Calculated properties

We ran RPBE on an ultrathin sheet of Pt2TeSSe2 (remark: doubtful) and found that its valence band maximum below the vacuum level is 5.13 eV.